Simulation summary

Within HSE, a niobium-for-gallium substitution (Nb_Ga) in TlSe-type InGaTe2 in I4/mcm, no. 140 (substitution level 1/8) is found to have a theoretical E_LUMO − E_HOMO of 0.000 eV and a highest spin moment of any atom of 1.450 Bohr magnetons.

Within GGA-PBEsol, a (11-20) slab of hexagonal SrAgBi in P63mc, no. 186 (slab thickness = 7.3 Å) is found to have a mean nearest-neighbour (NN) spacing of 3.011 Å, a z_max − z_min of the slab's atomic positions of 5.340 Å and a smallest interatomic separation of 2.877 Å.

Within r2SCAN+D3(BJ), a nitrogen-for-oxygen substitution (N_O) in tetragonal BeCdO2 in I-42d, no. 122 (12.5% N-doped) is found to have a M_tot per cell of 1 Bohr magnetons and a highest spin moment of any atom of 0.536 Bohr magnetons.

rhombohedral Ni3AuSb8 in R-3, no. 148 was studied in AM05, where its electronic DOS in a window of about ±0.4 eV centered on the Fermi energy equals 0.422 states/eV per atom.

Within rVV10, monoclinic Nb2TiSnS4Se4 in C2/m, no. 12 is found to have a volume of 22 Å3/atom.

Within GGA-PBEsol, a (10-10) slab of rhombohedral K2MnGeF6 in R-3, no. 148 (slab thickness = 7.0 Å) is found to have a conduction band minimum below the vacuum level of 1.7 eV.

A tin-for-antimony substitution (Sn_Sb) in cubic Ca3SbBr3 in Pm-3m, no. 221 (substitution level 1/4) was studied in GGA-PBEsol (remark: doubtful: the moment doesn't fit the electron count, so bands are partly filled on this k-mesh), where its M_tot per cell equals 0.778 Bohr magnetons and its highest spin moment of any atom equals 0.232 Bohr magnetons.

Within r²SCAN, triclinic La4CoNi3O10 in P-1, no. 2 is found to have a highest spin moment of any atom of 1.598 Bohr magnetons.

Within r²SCAN, cubic Rh3Bi2S2 in I213, no. 199 is found to have an electronic DOS in a window of about ±0.4 eV centered on the Fermi energy of 0.480 states/eV per atom.

Within rVV10, a chromium-for-vanadium substitution (Cr_V) in triclinic Hf2VTe6 in P-1, no. 2 (substitution level 1/4) is found to have a lattice parameter a of 3.917 Å, a b lattice parameter of 8.306 Å, a lattice constant c of 9.072 Å, an average nearest-neighbor distance at the 6-coordinate dopant site of 2.788 Å and an atomic volume change ΔΩ/Ω0 of 0.093 %.

Within GW (G₀W₀@HSE06), trigonal CaCo2P2 in P3221, no. 154 is found to have a theoretical largest eigenvalue gap in the neighborhood of the Fermi level of 0.758 eV and a theoretical E_LUMO − E_HOMO of 0.758 eV.

Within HSE12s, cubic PoSe3 in Im-3m, no. 229 is found to have a theoretical band gap Eg of 0.0 eV.

Within HSE, a (010) slab of monoclinic Cu2SbTe3 in Cc, no. 9 (slab thickness = 22.0 Å) (remark: doubtful: it includes the strain energy of another functional's geometry) is found to have a surface energy per unit area of 0.1 J/m².

MnSn4TeSe4 in I4/m was studied in r²SCAN, where its volume equals 27 Å3/atom.

The (11-20) surface of NaO in P63/mmc (5.5 Å film) was studied in HSE, where its conduction band minimum below the vacuum level equals 1.2 eV.

Within r²SCAN, monoclinic SnGe6Si in Cm, no. 8 is found to have an electronic DOS in a window of about ±0.4 eV centered on the Fermi energy of 0.043 states/eV per atom.

Within HSE, cubic LiZrRhSn in F-43m, no. 216 is found to have a theoretical lowest direct bandgap of 2.331 eV.

Within GGA-PBEsol, YNi2Al3 in P6/mmm is found to have an electronic DOS in a window of about ±0.4 eV centered on the Fermi energy of 0.463 states/eV per atom.

Within HISS, a (11-20) slab of trigonal NaGeBiTe3 in P3m1, no. 156 (slab thickness = 4.3 Å) is found to have a conduction band minimum below the vacuum level of 3.1 eV.

Within GGA-PBEsol, a cobalt-for-nickel substitution (Co_Ni) (site 1 of 2) in hexagonal TiNi2 in P63/mmc, no. 194 (substitution level 1/24) is found to have an electronic DOS in a window of about ±0.4 eV centered on the Fermi energy of 1.359 states/eV per atom.

Within r²SCAN, monoclinic Y8C2SeS3 in C2/m, no. 12 is found to have an electronic DOS in a window of about ±0.4 eV centered on the Fermi energy of 0.477 states/eV per atom and an energy of mixing ΔE_mix (reference states: Y4CS2 and Y4CSe2, both in space group Cmmm) of 3.578 meV atom⁻¹.

Within HSE, a (100) slab of KCuO2 (~9 Å thick, outermost K replaced by Na) is found to have a conduction band minimum below the vacuum level of 3.5 eV.

Within GGA-PBEsol, a (11-20) slab of trigonal Ir2RhCo3 in P3m1, no. 156 (slab thickness = 5.3 Å) is found to have a work function of 4.8 eV.

Within GGA-PBEsol, a vanadium-for-tin substitution in monoclinic BaLa2SnO6 in P21/c, no. 14 (substitution level 1/4) is found to have a M_tot per cell of 1 Bohr magnetons and a highest spin moment of any atom of 0.805 Bohr magnetons.

A (001) slab of monoclinic Ta2MoGe2Si4 in C2, no. 5 (slab thickness = 19.8 Å) was studied in MACE-MPA-0 (machine-learned potential), where its surface energy per unit area equals 1.5 J/m².

Within r²SCAN, a fluorine-for-oxygen substitution (F_O) (site 7 of 8) in monoclinic CaLa3Ti4O12 in Pm, no. 6 (substitution level 1/24) is found to have an electronic DOS in a window of about ±0.4 eV centered on the Fermi energy of 0.429 states/eV per atom.

monoclinic Pb5CdS6 in C2/m, no. 12 was studied in MACE-MPA-0 (machine-learned potential), where its enthalpy of formation equals -0.5 eV per atom.

A (11-20) slab of rhombohedral NiGeO3 in R-3, no. 148 (slab thickness = 9.9 Å) was studied in r²SCAN, where its highest spin moment of any atom equals 1.688 Bohr magnetons.

Within r²SCAN, a copper-for-silver substitution (Cu_Ag) in hexagonal Ti4AgC3 in P63/mmc, no. 194 (16.7% Cu-doped) is found to have an electronic DOS in a window of about ±0.4 eV centered on the Fermi energy of 0.434 states/eV per atom.

Within LDA, a 2D sheet of alpha-TiCl3 (1-layer) is found to have a work function of 5.3 eV.

Within r²SCAN, monoclinic Mg4Ag4Zn7Ga in C2/m, no. 12 (dopants close together) (remark: doubtful) is found to have a binding energy Eb of the defect pair (negative for attraction) of 0.026 eV.

The (110) surface of Ca5Mg in P4/mmm (8.4 Å film) was studied in GGA-PBEsol, where its electronic DOS in a window of about ±0.2 eV centered on the Fermi energy equals 1.243 states/eV per atom.